Within r2SCAN meta-GGA, Li2TlHgF8 [I-4m2] is found to have an electron density of states mass of 22 m_e, an effective density of conduction states at 300 K of 2.7e+21 per cm³, a distance to the next conduction band of its spin of 3.03 eV, a hole mass of 2.1 m_e, a hole density of states mass of 5.5 m_e and an effective density of valence states at 300 K of 3.2e+20 per cm³.
Within r²SCAN+rVV10, C<sub>6</sub>H<sub>7</sub>BrO<sub>4</sub> [P2<sub>1</sub>] is found to have an electron density of states mass of 16 m_e, an effective density of conduction states at 300 K of 1.6e+21 per cm³, a distance to the next conduction band of 0.00 eV, a hole mass of 6.3 m_e, a hole density of states mass of 8.2 m_e and an effective density of valence states at 300 K of 5.9e+20 per cm³.
Within r2SCAN meta-GGA, K<sub>2</sub>TaVO<sub>6</sub> [P4mm] is found to have an electron density of states mass of 1.4 m_e, an effective density of conduction states at 300 K of 4.2e+19 per cm³, a distance to the next conduction band of 1.23 eV, a hole mass of 1.6 m_e, a hole density of states mass of 3.8 m_e and an effective density of valence states at 300 K of 1.9e+20 per cm³.
Sr<sub>7</sub>CaMn<sub>5</sub>Ti<sub>3</sub>O<sub>24</sub> [Cm] was studied in r²SCAN+U, where its electron density of states mass equals 1.3 m_e, its effective density of conduction states at 300 K equals 3.6e+19 per cm³, its distance to the next conduction band of its spin equals 0.16 eV, its distance to the conduction bottom of the other spin equals 0.00 eV, its hole mass equals 1.7 m_e and its hole density of states mass equals 2.1 m_e.
Within r²SCAN+rVV10, C<sub>12</sub>H<sub>22</sub>Br<sub>2</sub> [C2/c] is found to have an electron density of states mass of 2.1 m_e, an effective density of conduction states at 300 K of 7.8e+19 per cm³, a distance to the next conduction band of 0.67 eV, a hole mass of 1.3 m_e, a hole density of states mass of 2.1 m_e and an effective density of valence states at 300 K of 7.5e+19 per cm³.
SrZn<sub>2</sub>F<sub>6</sub> [P-31m] was studied in r2SCAN meta-GGA, where its electron density of states mass equals 0.54 m_e, its effective density of conduction states at 300 K equals 9.8e+18 per cm³, its distance to the next conduction band equals 3.83 eV, its hole mass equals 7.7 m_e, its hole density of states mass equals 12 m_e and its effective density of valence states at 300 K equals 1e+21 per cm³.
Within r2SCAN meta-GGA, LiFeN [Pnma] is found to have an electron density of states mass of 1.1 m_e, an effective density of conduction states at 300 K of 3e+19 per cm³, a distance to the next conduction band of its spin of 0.56 eV, a hole mass of 3.9 m_e, a hole density of states mass of 10 m_e and an effective density of valence states at 300 K of 8.4e+20 per cm³.
Within r²SCAN+U, Ba2V3F12 [P-1] is found to have an electron density of states mass of 15 m_e, an effective density of conduction states at 300 K of 1.5e+21 per cm³, a distance to the next conduction band of its spin of 0.11 eV, a distance to the conduction bottom of the other spin of 1.54 eV, a hole mass of 44 m_e and a hole density of states mass of 15 m_e.
NaPdF<sub>4</sub> [P2<sub>1</sub>/c] was studied in r2SCAN meta-GGA, where its electron density of states mass equals 3.4 m_e, its effective density of conduction states at 300 K equals 1.6e+20 per cm³, its distance to the next conduction band of its spin equals 1.03 eV, its hole mass equals 4.4 m_e, its hole density of states mass equals 6.4 m_e and its effective density of valence states at 300 K equals 4e+20 per cm³.
Within r²SCAN+U, TlMgUBr<sub>6</sub> [P-31c] is found to have an electron density of states mass of 0.83 m_e, an effective density of conduction states at 300 K of 1.9e+19 per cm³, a distance to the next conduction band of its spin of 0.00 eV, a distance to the conduction bottom of the other spin of 0.31 eV, a hole density of states mass of 30 m_e and an effective density of valence states at 300 K of 4.1e+21 per cm³.
chalcopyrite CdSnP2 [I-42d] was studied in r²SCAN+rVV10, where its electron density of states mass equals 0.077 m_e, its effective density of conduction states at 300 K equals 5.4e+17 per cm³, its distance to the next conduction band equals 0.81 eV, its hole mass equals 0.39 m_e, its hole density of states mass equals 0.46 m_e and its effective density of valence states at 300 K equals 7.9e+18 per cm³.
Within r²SCAN+rVV10, ordered RbLiPS<sub>3</sub> [C2/m] is found to have an electron density of states mass of 1.2 m_e, an effective density of conduction states at 300 K of 3.4e+19 per cm³, a distance to the next conduction band of 0.54 eV, a hole mass of 1.3 m_e, a hole density of states mass of 2.4 m_e and an effective density of valence states at 300 K of 9.2e+19 per cm³.
YbAsO<sub>4</sub> [I4<sub>1</sub>/amd] was studied in r2SCAN meta-GGA, where its electron density of states mass equals 36 m_e, its effective density of conduction states at 300 K equals 5.5e+21 per cm³, its distance to the next conduction band of its spin equals 0.00 eV, its hole mass equals 14 m_e, its hole density of states mass equals 13 m_e and its effective density of valence states at 300 K equals 1.2e+21 per cm³.
Within r2SCAN meta-GGA, Cm<sub>2</sub>H<sub>4</sub>Te [R-3m] is found to have an electron density of states mass of 3.9 m_e, an effective density of conduction states at 300 K of 2e+20 per cm³, a distance to the next conduction band of its spin of 0.07 eV, a hole mass of 0.66 m_e, a hole density of states mass of 1.8 m_e and an effective density of valence states at 300 K of 6.1e+19 per cm³.
kesterite-type Cu<sub>2</sub>ZnGeSe<sub>4</sub> was studied in r2SCAN meta-GGA, where its electron density of states mass equals 0.069 m_e, its effective density of conduction states at 300 K equals 4.6e+17 per cm³, its distance to the next conduction band equals 1.53 eV, its hole mass equals 0.61 m_e, its hole density of states mass equals 0.82 m_e and its effective density of valence states at 300 K equals 1.9e+19 per cm³.
Within r²SCAN+U, CrTi<sub>3</sub>Sb<sub>2</sub>(PO<sub>4</sub>)<sub>6</sub> [P1] is found to have an electron density of states mass of 9.5 m_e, an effective density of conduction states at 300 K of 7.3e+20 per cm³, a distance to the next conduction band of its spin of 0.00 eV, a distance to the conduction bottom of the other spin of 0.09 eV, a hole density of states mass of 9.4 m_e and an effective density of valence states at 300 K of 7.2e+20 per cm³.
Na<sub>6</sub>MgH<sub>8</sub> [Fm-3m] was studied in r2SCAN meta-GGA, where its electron density of states mass equals 1.2 m_e, its effective density of conduction states at 300 K equals 3.1e+19 per cm³, its distance to the next conduction band equals 0.41 eV, its hole mass equals 1.9 m_e, its hole density of states mass equals 4.1 m_e and its effective density of valence states at 300 K equals 2.1e+20 per cm³.
Within r2SCAN meta-GGA, BaPbO<sub>3</sub> [Imma] is found to have an electron density of states mass of 0.54 m_e, an effective density of conduction states at 300 K of 9.9e+18 per cm³, a distance to the next conduction band of 4.99 eV, a hole mass of 0.88 m_e, a hole density of states mass of 2.8 m_e and an effective density of valence states at 300 K of 1.2e+20 per cm³.
Li<sub>3</sub>Mg<sub>2</sub>OsO<sub>6</sub> [C2/m] was studied in r2SCAN meta-GGA, where its electron density of states mass equals 7.5 m_e, its effective density of conduction states at 300 K equals 5.2e+20 per cm³, its distance to the next conduction band of its spin equals 0.04 eV, its hole mass equals 3.4 m_e, its hole density of states mass equals 3.6 m_e and its effective density of valence states at 300 K equals 1.7e+20 per cm³.
Within r²SCAN+rVV10, Y<sub>3</sub>Ag<sub>4</sub>AlS<sub>8</sub> [C2/m] is found to have an electron density of states mass of 0.78 m_e, an effective density of conduction states at 300 K of 1.7e+19 per cm³, a distance to the next conduction band of 0.96 eV, a hole mass of 0.81 m_e, a hole density of states mass of 1.1 m_e and an effective density of valence states at 300 K of 2.9e+19 per cm³.
LiIn<sub>3</sub>F<sub>6</sub> [Fm-3m] was studied in r2SCAN meta-GGA, where its electron density of states mass equals 1.3 m_e, its effective density of conduction states at 300 K equals 3.7e+19 per cm³, its distance to the next conduction band equals 1.29 eV, its hole mass equals 1.7 m_e, its hole density of states mass equals 4.0 m_e and its effective density of valence states at 300 K equals 2e+20 per cm³.
Within r2SCAN meta-GGA, NaCaPaO4 [Imma] is found to have an electron density of states mass of 9.6 m_e, an effective density of conduction states at 300 K of 7.4e+20 per cm³, a distance to the next conduction band of 0.18 eV, a hole mass of 3.9 m_e, a hole density of states mass of 5.8 m_e and an effective density of valence states at 300 K of 3.5e+20 per cm³.
Within r²SCAN+rVV10, CsSrBrCl<sub>2</sub> [P4/mmm] is found to have an electron density of states mass of 0.40 m_e, an effective density of conduction states at 300 K of 6.3e+18 per cm³, a distance to the next conduction band of 0.65 eV, a hole mass of 2.5 m_e, a hole density of states mass of 5.6 m_e and an effective density of valence states at 300 K of 3.3e+20 per cm³.
C<sub>12</sub>H<sub>32</sub>Br<sub>2</sub>CuO<sub>10</sub> [P-1] was studied in r²SCAN+rVV10, where its electron density of states mass equals 6.4 m_e, its effective density of conduction states at 300 K equals 4e+20 per cm³, its distance to the next conduction band of its spin equals 3.61 eV, its distance to the conduction bottom of the other spin equals 3.58 eV, its hole mass equals 6.9 m_e and its hole density of states mass equals 6.0 m_e.
Within r2SCAN meta-GGA, CdP<sub>2</sub>O<sub>6</sub> [P2<sub>1</sub>2<sub>1</sub>2<sub>1</sub>] is found to have an electron density of states mass of 0.53 m_e, an effective density of conduction states at 300 K of 9.8e+18 per cm³, a distance to the next conduction band of 1.65 eV, a hole mass of 7.3 m_e, a hole density of states mass of 11 m_e and an effective density of valence states at 300 K of 8.9e+20 per cm³.
ordered Sr<sub>0.8</sub>Ca<sub>0.2</sub>Te [I4/mmm] was studied in r²SCAN+rVV10, where its electron density of states mass equals 0.85 m_e, its effective density of conduction states at 300 K equals 2e+19 per cm³, its distance to the next conduction band equals 0.08 eV, its hole mass equals 0.67 m_e, its hole density of states mass equals 1.2 m_e and its effective density of valence states at 300 K equals 3.4e+19 per cm³.
LiGd<sub>2</sub>AsS<sub>2</sub> [Immm] was studied in r2SCAN meta-GGA, where its electron density of states mass equals 0.48 m_e, its effective density of conduction states at 300 K equals 8.4e+18 per cm³, its distance to the next conduction band of its spin equals 0.96 eV, its hole mass equals 0.54 m_e, its hole density of states mass equals 0.79 m_e and its effective density of valence states at 300 K equals 1.8e+19 per cm³.
Within r²SCAN+rVV10, α-CsCl [Pm-3m] is found to have an electron density of states mass of 1.0 m_e, an effective density of conduction states at 300 K of 2.7e+19 per cm³, a distance to the next conduction band of 0.00 eV, a hole mass of 3.3 m_e, a hole density of states mass of 6.2 m_e and an effective density of valence states at 300 K of 3.9e+20 per cm³.
Sr2Bi2O5 [Pnma] was studied in r2SCAN meta-GGA, where its electron density of states mass equals 1.8 m_e, its effective density of conduction states at 300 K equals 6e+19 per cm³, its distance to the next conduction band equals 0.00 eV, its hole mass equals 1.3 m_e, its hole density of states mass equals 3.3 m_e and its effective density of valence states at 300 K equals 1.5e+20 per cm³.
NaAgPuSe<sub>3</sub> [Cmcm] was studied in r²SCAN+rVV10, where its electron density of states mass equals 6.8 m_e, its effective density of conduction states at 300 K equals 4.5e+20 per cm³, its distance to the next conduction band of its spin equals 0.00 eV, its hole mass equals 1.9 m_e, its hole density of states mass equals 2.9 m_e and its effective density of valence states at 300 K equals 1.2e+20 per cm³.
Tl<sub>3</sub>Cd<sub>2</sub>MnCl<sub>9</sub> [P-3m1] was studied in r²SCAN+U+rVV10, where its electron density of states mass equals 0.33 m_e, its effective density of conduction states at 300 K equals 4.7e+18 per cm³, its distance to the next conduction band of its spin equals 1.04 eV, its hole mass equals 0.78 m_e, its hole density of states mass equals 1.7 m_e and its effective density of valence states at 300 K equals 5.3e+19 per cm³.
SrMg<sub>3</sub>SnN<sub>4</sub> [Cm] was studied in r2SCAN meta-GGA, where its electron density of states mass equals 0.22 m_e, its effective density of conduction states at 300 K equals 2.6e+18 per cm³, its distance to the next conduction band equals 2.50 eV, its hole mass equals 1.6 m_e, its hole density of states mass equals 3.9 m_e and its effective density of valence states at 300 K equals 2e+20 per cm³.